Calculated properties

| Formula | Space group | Case | Functional | Remark | Result |
|---|---|---|---|---|---|
| MgCl2(10-14) | - | reaction Mg(SMe2)* + 2 Cl* → Mg vacancy + MgCl2(SMe2)(g) at a top Mg atom (originally bonded to 5 Cl), 1.56 nm² cell | RPBE//r²SCAN+rVV10 | not checked against measurements | E_des(etch product) 1.57 eV |
| B(ads) on the Ir (100) facet | - | 1.7 × 10¹⁴ B atoms/cm², lowest-energy position | r²SCAN+rVV10 on rescaled rev-vdW-DF2 geometries | the same calculation in rev-vdW-DF2 missed its lab check on pure metals; the real surface reconstructs, unlike this one | binding energy of B to the surface with respect to gaseous BH₃ minus 3/2 H₂ (negative when exothermic) -2.63 eV |
| V_O near the HfO₂/InP(001) interface (In-terminated InP) | - | 1.2 Å into the amorphous HfO2 from interface 1, the upper cation-terminated (001) face of InP against HfO2, at a site bonded to 2 Hf + 1 In | DFT-HSE06 | one site in one model; a metastable level; a nearby site is lower; a lower state of another sort isn't counted; a lower structure may be missing; this method missed its lab check | trap energy ET − Ev in InP band-edge reference, vertical transition +1 → +2 0.33 eV; relaxation energy after the vertical transition from charge +1 to +2 0.83 eV; configuration coordinate displacement ΔQ for the +2/+1 transition 7.4 amu^½ Å |
| prereaction complex for the insertion IrH(CO)₄(g) + SiCl₂(g) → Ir(SiHCl₂)(CO)₄(g) | - | calculated as a singlet | PBE0-D3(BJ)//ωB97X-D3(BJ) | not checked against measurements | enthalpy minus the summed enthalpies of the isolated reactants, all at 298 K -23.1 kJ mol⁻¹ |
| substitutional Ru on Si sites at the (112)[1-10] symmetric tilt grain boundary of C11b-WSi₂ | - | segregation site: most compressed Si, boundary area per solute atom = 0.82 nm² | DFT-r2SCAN | not checked against measurements | E_seg vs. substitutional solute in bulk WSi₂ (E_seg < 0: segregation favored) -0.34 eV |
| β-Si₃N₄(0001) with F and NH coverages of 6.0 and 6.0 nm⁻², respectively | - | etch step (*N)2SiF2 + Cl(g) → (*N)SiClF2 + *N• (Cl• breaking the Si-N back bond, from the Si side; once the site has reacted with 1 HF; the site also has a dative bond to *NH2), 1.50 nm² supercell | RPBE//r²SCAN+rVV10 | not checked against measurements; the gas has taken charge in one state, which semilocal DFT tends to put too low; without the halogen atom's spin-orbit coupling | adsorption energy before reaction (negative if bound) -0.19 eV |
| Ge-doped InN (P63mc, 2.78% of In sites substituted, 8.9×10²⁰ cm⁻³) | - | non-SOC calculation, ordered array of neutral impurities, host at its undoped r2SCAN lattice constants | TASK on r²SCAN geometries | the same calculation in HSE06 missed its lab check | EF − EV 2.055 eV; increase in the optical gap ΔEg,opt 1.634 eV; electron optical effective mass 0.390 m_0; unscreened Drude plasma energy 1.77 eV |
| Cr_1 on Ru(10-10) | - | - | transition-state theory on RPBE with PBEsol's prefactor | the same calculation in r2SCAN+rVV10 missed its lab check on barriers; the slab's magnetism may be an artefact | single-path hopping rate in the second most favorable direction at 25 °C 0.0040 s⁻¹; single-path hopping rate in the second most favorable direction at 100 °C 3.6 s⁻¹; single-path hopping rate in the second most favorable direction at 250 °C 8200 s⁻¹; single-path hopping rate in the second most favorable direction at 400 °C 600000 s⁻¹ |
| o-HfO₂ | Pca2₁ | defect pair of the Hf vacancy and interstitial H, charge state -1, C1 symmetry | RPBE at r²SCAN's lattice | - | length of the defect's H-O bond 0.986 Å; H···O distance from the defect H atom to the nearest acceptor it points toward 1.927 Å; d(O–O) at the defect 1.497 Å |
| bare InAs(110) surface | - | reaction In(CH3)3(g) → In(CH3)2* + CH3* (dissociative adsorption; In(CH3)2 goes to the As atom and CH3 to the In atom) at two bonded surface atoms (bare In and bare As), 1.57 nm² supercell | ωB97M-V//r²SCAN+rVV10 | not checked against measurements | adsorption energy before reaction (negative if bound) -1.21 eV; reaction energy relative to the separated reactants -1.58 eV |
| W | Im-3m | dissolved La | RPBE on r²SCAN geometries | the same calculation in r2SCAN missed its lab check on differences between solutes; may not be converged with the cell's size; this route is in doubt | activation energy for vacancy-mediated diffusion at equilibrium, referenced to the most stable site 4.34 eV |
| ZnMgSe₂ | P-4m2 | Cu-for-Mg substitution, chemically ordered alloy, growth conditions giving the lowest formation energy, Δμ(Cu) = -0.31 eV, Δμ(Mg) = -2.88 eV with respect to elemental Cu and Mg | r²SCAN+rVV10 with HSE06 band edges | not checked against measurements | formation energy at the VBM for charge state +1 0.28 eV; formation energy at the VBM for charge state 0 0.64 eV; formation energy at the VBM for charge state -1 1.85 eV; defect formation energy with EF halfway between the VBM and CBM 0.38 eV |
| AlF₃ | - | knocked-on fluorine atom, α-AlF₃, 2 Al neighbours, 176-atom supercell at 0 K, PKA ≈3° off a bond axis pointing towards that neighbour, 3° from the closest bond direction, 124° from c, impact parameter 0.1 Å with the Al atom 1.8 Å ahead, single trajectory at E_PKA = 56.3 eV | RPBE on r²SCAN geometries | not checked against measurements; the pseudopotentials are a few % off in the closest collision | maximum potential energy along the trajectory relative to the perfect crystal 35.89 eV |
| amorphous gallium zinc oxide (5:1 Ga:Zn) with one O replaced by Cl | - | O site originally coordinated by three Ga atoms at 1.84, 1.92 and 1.96 Å | HSE06 (relaxed in HSE06) | a learned potential made the glass; not checked against measurements; one site in one model | Fermi level, counted upwards from the conduction band minimum, at which the ion takes two electrons and parts into a neutral O vacancy and a distant ion (charge +1) 0.14 eV |
| GaN | P63mc | Cu on Ga's site at the threading mixed (a+c) dislocation, Burgers vector 1/3⟨11-23⟩, line along [0001], glide plane (1-100), lowest core structure found, one defect per 10.4 Å of line | DFT-r2SCAN | this method missed its lab check in Si; may not be converged with the cell's size; the clean core glided as it trapped holes | dislocation binding energy for a Fermi level 0.5 eV above the valence band maximum, positive if attractive 2.33 eV; dislocation binding energy for a Fermi level 1.99 eV above the valence band maximum, positive if attractive 2.13 eV |
| α-quartz GeO₂ | P3₁21 | defect pair of a N-for-O substitution and a N-for-O substitution, charge -1, spin 1/2, about C1 symmetry, nucleus: Ge with 1 N at 1.75 Å and 3 O at 1.77 to 1.79 Å, 4.39 Å from the atom with the most spin | DFT-HSE06 | this charge is never the stable one; the isotropic part lacks core polarization | ⁷³Ge isotropic HF parameter a -11.6 MHz; anisotropic ⁷³Ge hyperfine coupling constant b (A∥ = a + 2b) -0.80 MHz |
| AlI3 adsorbed on Al/Rh-terminated RhAl(110) precovered with 5.9 Cl per nm² | - | 1.01 nm² cell | RPBE//rev-vdW-DF2 | the same calculation in rev-vdW-DF2 missed its lab check on clean surfaces; an adsorbate has partly split; a ligand has nearly left the adsorbed molecule | adsorption energy (negative values indicate binding) -0.03 eV |
| monoclinic Ga₂O₃ | - | Ag-for-Ga substitution, charge +1, spin 1/2, on the Ga site with 6 O at a mean 2.00 Å, about C1 symmetry, nucleus: O with 2 Ga at 1.87 to 2.00 Å and 1 Ag at 2.00 Å, 3.23 Å from the atom with the most spin | DD-PBE0 on HSE06 geometries | the sign means little, as η is near 1 | quadrupolar coupling constant χ of oxygen-17 8.39 MHz |
| hydroxylated anatase TiO₂(001) surface (4.7 terminal OH/nm²) | - | C atom (bonded to 2 O and C) of intact adsorbed EtCOOH, surface concentration Γ = 0.78 nm⁻² | r²SCAN ΔSCF on r²SCAN+rVV10 geometries | the real surface's full reconstruction is left out; less sure, as electrons probably drifted into a level that the hole pulls down | binding energy Eb of the carbon 1s level with respect to the vacuum level of the surface without adsorbates (calibrated to one measured line) 294.67 eV |
| amorphous Al₂O₃ with 7.2 OH groups/nm² | - | N atom (bonded to 2 C and Ta, and to Al of the surface) of intact adsorbed Ta(NMe2)5, surface concentration Γ = 0.45 nm⁻² | HSE06 ΔSCF on r²SCAN+rVV10 geometries | not checked against measurements; one small patch, and a learned potential made the glass; the surface is metastable, as it has a lower form; partly dissociated, with a bond stretched by over 18%; at best metastable, as a reacted form is lower; a bond of the surface opens | N 1s core-level shift vs. N bonded to 2 C and Ta in gas-phase Ta(NMe2)5, averaged over 5 such atoms 0.27 eV |
| aqueous cleavage of the Si-H bond of Si-H on the dimer of a nine-atom cage cut from Si(100) and capped with H (a cluster model of silicon) by F⁻ | - | 3 additional explicit water molecules, 1 M etchant, associative mechanism | B3LYP-D4/C-PCM | this method missed its lab check | free energy rise between the two structures that determine the ωB97M-V barrier (25 °C) 150.2 kJ mol⁻¹ |
| wurtzite-structure AlN containing 16.7 at.% magnesium and 16.7 at.% silicon relative to total cations | - | film orientation (0001), -3% biaxial strain, single quasi-random Al₃₂Mg₈Si₈N₄₈ supercell, lowest unconstrained path located for switching 48 formula units | DFT (LDA) | not checked against measurements | energy barrier to polarisation reversal, ΔEb 91.5 meV per formula unit |
| Au at the Cu Σ3 (112)[1-10] symmetric tilt GB (fcc) | - | one impurity atom per 0.63 nm² | DFT-r2SCAN | only its sign was checked against measurements | Δ(2γ_int) per solute atom in the Rice-Wang model, solute at its most stable site on either fracture surface (negative = embrittling) -0.43 eV; Δ(2γ_int), solute at its most stable site on either fracture surface -0.11 J/m^2 |
| second transition state in the aqueous cleavage of the Si-O bond of Si(OSiH3)2(OH)-OH (a cluster model of SiO2) by F⁻ with NH4⁺ | - | 3 further explicit waters, etchant at 1 mol/L, its parts already together, associative path; at this point: 2 H transfers | B3LYP-D4/C-PCM | - | length of the Si–O bond to the leaving group 1.667 Å; unsigned wavenumber of the imaginary mode 819 cm⁻¹ |